Calculated properties

α-cristobalite SiO2(101) surface with 4.9 single silanol groups per nm², band of the Si-O stretch of OH bonded to Si (mixed with the motion of the slab's own bonds; bend of OH bonded to Si; 7 modes per cell) at the reacting site before the step Hf-O-H* + ZrCl4 → Hf-O-ZrCl3* + HCl (earlier: HfCl4 binds at O-H and loses Cl as HCl, then H2O replaces the grafted group's Cl with OH, releasing HCl (three times)), supercell cross-section 1.6 nm² by rev-vdW-DF2 (remark: not checked against measurements) -> integrated IR absorption intensity per cell, polarised along the surface normal 440 km/mol
S-In-In-Se-Se-In-In-S (bottom to top) In2SSe bilayer of GaSe-type layers in AbbA CbbC stacking, bottom-up stacking notation, uppercase anions by DFT-LDA (remark: not checked against measurements) -> VBM energy with the top-side vacuum level set to zero -6.049 eV, energy of the conduction band bottom with the top-side vacuum level set to zero -4.918 eV